hexagonal BN, -2.4% biaxial strain in the (0001) plane
functional: LDA (VWN)
remark: doubtful
harmonic mean of the directional hole effective masses: 0.888 m0